## N segregant at the coincidence interface between Ir(111) and β-Si3N4(0001), Γ = 1/1.60 atoms/nm², 25:3 interface supercell, twisted by 30°, Si3N4 lattice strained 3.2% and 3.2%
DFT (r2SCAN) results
remark: this method missed its lab check; an idealized interface, with no sites tried inside the Si3N4
Rice-Wang change in cleavage work per impurity atom (negative when embrittling), impurity left on the Ir side of the cleaved interface: -0.61 eV
solute-induced change in work of separation, with the solute on the Ir side after fracture: -0.06 J m-2